LDA run on Sn2Cd2CaSr (P3m1) finished: density of states within about 0.2 eV of the Fermi level = 0.121 states/eV per atom
MVS run on CdLaSi (P6_3/mmc) finished: density of states within about 0.2 eV of the Fermi level = 0.803 states/eV per atom
rev-vdW-DF2 run on ZnCuAuAg (Pmmm), same cell size and shape as RhAuCuZn finished: density of states within about 0.2 eV of the Fermi level = 0.282 states/eV per atom, mean Fermi velocity = 9.847 10⁵ m/s
MS-PBEl run on V2GeN (P6_3/mmc), same cell size and shape as Ti2GeN finished: density of states within about 0.2 eV of the Fermi level = 0.985 states/eV per atom
LDA+U run on RbLiZnF6 (P312), on the lattice of RbLiHgF6 (remark: doubtful: a missing or small moment may come from starting with too little spin, or none) finished: density of states within about 0.2 eV of the Fermi level = 2.189 states/eV per atom
rVV10 run on PtCuF6 (R-3) finished: density of states within about 0.2 eV of the Fermi level = 0.677 states/eV per atom, spin polarisation near the Fermi level = -99.98 %, largest spin moment on one atom = 0.684 μB
HSE12 run on GaHg3Sr (I4mm), same cell size and shape as SrZn3Ga finished: density of states within about 0.2 eV of the Fermi level = 0.299 states/eV per atom
HSE06 run on V3PdN (Pm-3m) finished: density of states within about 0.2 eV of the Fermi level = 0.632 states/eV per atom, shear modulus (Hill average) = 44.32 GPa, Young's modulus (Hill average) = 125.8 GPa, elastic constant C11 = 287.1 GPa, elastic constant C12 = 246.1 GPa, elastic constant C44 = 73.86 GPa
PBEsol run on TiNiNaS4 (Cm), under 2.5 GPa pressure finished: density of states within about 0.2 eV of the Fermi level = 0.489 states/eV per atom
LDA+U run on GdCo2Ge2 (I4/mmm) (remark: not the ground state) finished: density of states within about 0.2 eV of the Fermi level = 0.693 states/eV per atom, spin polarisation near the Fermi level = 10.69 %, largest spin moment on one atom = 6.922 μB
HISS+SOC run on W2NiCoP4 (P-3m1) finished: density of states within about 0.2 eV of the Fermi level = 0.225 states/eV per atom
TM run on Ti2TaZr (Fm-3m) finished: density of states within about 0.2 eV of the Fermi level = 2.062 states/eV per atom, mean Fermi velocity = 2.873 10⁵ m/s